When Ag12Au3In [P4/mmm] is calculated with r2SCAN, the Drude plasma energy ħΩ_p is 7.19 eV, the rms Fermi velocity ⟨v_F²⟩^(1/2) is 11.5 ×10⁵ m/s, the λ × ρ0 is 11.4 ×10⁻¹⁶ Ω m², the ωp,min is 7.19 eV, the highest plasma frequency ωp in any direction is 7.20 eV and the resistivity × MFP along the best axis is 11.2 ×10⁻¹⁶ Ω m².
When BaAu6Al [P4/mmm] is calculated with r2SCAN, the Drude plasma energy ħΩ_p is 5.27 eV, the rms Fermi velocity ⟨v_F²⟩^(1/2) is 7.91 ×10⁵ m/s, the λ × ρ0 is 15.0 ×10⁻¹⁶ Ω m², the ωp,min is 5.22 eV, the highest plasma frequency ωp in any direction is 5.35 eV and the resistivity × MFP along the best axis is 14.2 ×10⁻¹⁶ Ω m².
We ran r2SCAN on Mn2FeRh3 [P4/mmm] and found that its Drude plasma energy ħΩ_p is 4.38 eV, its rms Fermi velocity ⟨v_F²⟩^(1/2) is 3.91 ×10⁵ m/s, its λ × ρ0 is 12.9 ×10⁻¹⁶ Ω m², its ωp,min is 4.16 eV, its highest plasma frequency ωp in any direction is 4.49 eV and its resistivity × MFP along the best axis is 12.2 ×10⁻¹⁶ Ω m².
We ran r2SCAN on Y9Mg5Pt4 [P4/mmm] and found that its Drude plasma energy ħΩ_p is 2.65 eV, its rms Fermi velocity ⟨v_F²⟩^(1/2) is 2.95 ×10⁵ m/s, its λ × ρ0 is 23.0 ×10⁻¹⁶ Ω m², its ωp,min is 2.27 eV, its highest plasma frequency ωp in any direction is 3.26 eV and its resistivity × MFP along the best axis is 16.0 ×10⁻¹⁶ Ω m².
When ZrCuAu [P-6m2] is calculated with r2SCAN, the Drude plasma energy ħΩ_p is 4.95 eV, the rms Fermi velocity ⟨v_F²⟩^(1/2) is 5.23 ×10⁵ m/s, the λ × ρ0 is 11.3 ×10⁻¹⁶ Ω m², the ωp,min is 4.57 eV, the highest plasma frequency ωp in any direction is 5.62 eV and the resistivity × MFP along the best axis is 8.28 ×10⁻¹⁶ Ω m².
We ran r2SCAN on Mg3Ir [P63/mmc] and found that its Drude plasma energy ħΩ_p is 4.95 eV, its rms Fermi velocity ⟨v_F²⟩^(1/2) is 7.10 ×10⁵ m/s, its λ × ρ0 is 15.3 ×10⁻¹⁶ Ω m², its ωp,min is 4.83 eV, its highest plasma frequency ωp in any direction is 5.19 eV and its resistivity × MFP along the best axis is 13.4 ×10⁻¹⁶ Ω m².
When MgFeRh2 [P4/mmm] is calculated with r2SCAN, the Drude plasma energy ħΩ_p is 5.03 eV, the rms Fermi velocity ⟨v_F²⟩^(1/2) is 6.86 ×10⁵ m/s, the λ × ρ0 is 14.9 ×10⁻¹⁶ Ω m², the ωp,min is 4.07 eV, the highest plasma frequency ωp in any direction is 5.45 eV and the resistivity × MFP along the best axis is 12.6 ×10⁻¹⁶ Ω m².
We ran r2SCAN on MoCoB3 [Cmcm] and found that its Drude plasma energy ħΩ_p is 4.35 eV, its rms Fermi velocity ⟨v_F²⟩^(1/2) is 4.30 ×10⁵ m/s, its λ × ρ0 is 11.8 ×10⁻¹⁶ Ω m², its ωp,min is 3.29 eV, its highest plasma frequency ωp in any direction is 4.86 eV and its resistivity × MFP along the best axis is 9.30 ×10⁻¹⁶ Ω m².
We ran r2SCAN on YMgRhAu [F-43m] and found that its Drude plasma energy ħΩ_p is 6.50 eV, its rms Fermi velocity ⟨v_F²⟩^(1/2) is 7.31 ×10⁵ m/s and its λ × ρ0 is 9.06 ×10⁻¹⁶ Ω m².
When Ti4Fe5Al [P4/mmm] is calculated with r2SCAN, the Drude plasma energy ħΩ_p is 3.60 eV, the rms Fermi velocity ⟨v_F²⟩^(1/2) is 5.38 ×10⁵ m/s, the λ × ρ0 is 20.8 ×10⁻¹⁶ Ω m², the ωp,min is 2.24 eV, the highest plasma frequency ωp in any direction is 4.12 eV and the resistivity × MFP along the best axis is 16.0 ×10⁻¹⁶ Ω m².
We ran r2SCAN on Sc4Ta2C3S3 [C2/c] and found that its Drude plasma energy ħΩ_p is 3.29 eV, its rms Fermi velocity ⟨v_F²⟩^(1/2) is 3.95 ×10⁵ m/s, its λ × ρ0 is 19.2 ×10⁻¹⁶ Ω m², its ωp,min is 1.28 eV, its highest plasma frequency ωp in any direction is 3.97 eV and its resistivity × MFP along the best axis is 13.6 ×10⁻¹⁶ Ω m².
We ran r2SCAN on Y2CoRh [Amm2] and found that its Drude plasma energy ħΩ_p is 2.11 eV, its rms Fermi velocity ⟨v_F²⟩^(1/2) is 3.20 ×10⁵ m/s, its λ × ρ0 is 38.2 ×10⁻¹⁶ Ω m², its ωp,min is 1.75 eV, its highest plasma frequency ωp in any direction is 2.56 eV and its resistivity × MFP along the best axis is 27.0 ×10⁻¹⁶ Ω m².